DFT results

At the r²SCAN level, a Fe2O5Ti(110) slab (Cmc21, No. 36) shows a surface energy σ of 0.91 J/m².
At the r2SCAN+rVV10 level, AsSeTm (P4/nmm, No. 129) shows an average volume per atom of 21.1 Å3/atom.
At the HSE level, Ba4Ti3O10 (I4/mmm) shows a computed band gap of 3.23 eV.
At the r²SCAN level, As4Rh4Sm3 (Immm, No. 71) (remark: 4f levels left out) shows a computed band gap of 0.00 eV.